Computed values

| crystal | system | method | remark | max. Ar depth relative to the highest host atom (positive below, negative above) [Å] | minimum projectile–Cu distance along the trajectory [Å] | maximum Cu recoil energy in the slab [eV] |
|---|---|---|---|---|---|---|
| adsorbate-free Cu(111) | one impact of a neutral 35 eV Ar atom, impact along the surface normal, aimed at 0.1 Å from the centre of the broadest gap between the top-lying atoms, b = 1.36 Å and b = 1.47 Å relative to two top Cu atoms, slab at 0 K | r2SCAN molecular dynamics | one trajectory, not a mean | 0.87 | 1.58 | 6.81 |